{"compound": "ZrSSe", "system": "two-dimensional (2D) nanosheet", "method": "DFT (PBE)", "remark": "doubtful", "electron affinity [eV]": 5.10}